compound	space group	system	lab value	theory	remark	result
ordered Si₀.₅Sn₀.₅	F4̄3m, #216	-	-	GW (G0W0@r2SCAN)	-	computed smallest direct gap 1.387 eV
Ti₂Rh₄Ni₂B	I4/mmm, #139	+2% uniaxial strain along [110], other dimensions held	-	r2SCAN meta-GGA	-	mean distance to the nearest neighbour 2.145 Å; shortest distance from Ti to its first shell of neighbours 2.692 Å; longest distance from Ti to its first shell of neighbours 2.803 Å
Ga₇N₃As₄	R3m, #160	-	-	BLYP	-	density of states within about 0.4 eV of the Fermi level 0.069 states/eV per atom
Rh₃Ni₃Ru₂Al₈	P4mm, #99	-	-	PET-OMat-S (machine-learned potential)	-	bulk modulus 180 GPa
LaCuPb	P6₃mc, #186	-	-	HSE06 hybrid DFT	-	computed band gap 0.00 eV
vacancy-ordered double perovskite cesium hafnium bromide	Fm3̄m, #225	-	-	DFT (PBEsol)	without LO-TO splitting	highest zone-center phonon frequency 199 cm-1
InGa₃Al₂As₂Sb₄	P1, #1	-1% uniaxial strain along [010]	-	HSE12	-	computed band gap 1.28 eV
NbTiMoS6	P3m1	+2% biaxial strain in the (0001) plane, other dimensions held	-	r2SCAN+D3(BJ)	-	energy relative to the unstrained cell 11.59 meV/atom; mean in-plane stress, positive in tension 4.801 GPa
HfSn₃O₈	P422, #89	-	-	DFT (PBEsol)	-	volume 11.1 Å³/atom
LaZn₂GaAl	Imm2, #44	+0.5% biaxial strain in the (001) plane	-	r2SCAN meta-GGA	-	volume 19.7 Å³/atom
Cu₂AuSn	P4/mmm, #123	-	-	DFT (PBEsol)	-	volume 15.5 Å³/atom
ordered Hg₀.₃₇₅Zn₀.₆₂₅S₀.₇₅Se₀.₂₅	P3m1, #156	+1.6% biaxial strain in the (0001) plane	-	optPBE-vdW	-	energy relative to the unstrained cell 3.202 meV/atom; mean in-plane stress, positive in tension 1.419 GPa
arsenic monoselenide	P2₁/c, #14	at 6 GPa	AsSe (amorphous) at ambient pressure: optical gap = 2.0 eV (approximate)	TASK	-	computed band gap 0.96 eV
Bi₄SnS₄	C2/m, #12	-	-	PET-OMat-S (machine-learned potential)	-	bulk modulus 28 GPa
Mo₃Ru₂Ni	P6̄m2, #187	-	-	HSE06 hybrid DFT	-	lowest optical phonon at the zone centre (negative if imaginary) 67.17 cm⁻¹
AuCd₂AlTe₄	I4̄2m, #121	on the lattice of AgCd2AlTe4	-	HSE06 hybrid DFT	-	computed band gap 1.19 eV
NbRu2Li	Fm-3m	on the lattice of NbRu2Zn	-	DFT (PBEsol)	-	computed band gap 0.00 eV
Hg₂MgTe₃	P3̄m1, #164	-	-	HSE06 hybrid DFT	-	volume 27.6 Å³/atom
Ag₃ClI₂	Imm2, #44	-	-	MACE-MPA-0 (machine-learned potential)	-	formation energy -0.45 eV/atom
Sn3S3Se2Te	P3m1	-	-	r2SCAN+D3(BJ)	doubtful: the average over energy may be far from the value at the Fermi level itself, and can even change the other way	density of states within about 0.2 eV of the Fermi level 0.135 states/eV per atom
Sc2CuAgTe4	Ima2	-	-	PET-MAD-S 1.6 (machine-learned potential)	-	bulk modulus 52 GPa
Ta₂W₃Ni	C2, #5	at 8 GPa	-	HSE12s	-	density of states within about 0.2 eV of the Fermi level 0.755 states/eV per atom
CsH₅P₂O₈	P1̄, #2	+3% biaxial strain in the (100) plane	-	r2SCAN meta-GGA	-	longest distance from H to its first shell of neighbours 1.058 Å
Gd₄BiSbN₄	P4/mmm, #123	-	-	PBEsol+SOC	-	density of states within about 0.2 eV of the Fermi level 0.574 states/eV per atom; largest spin moment on one atom 6.625 μB; largest orbital moment on one atom, in size 0.016 μB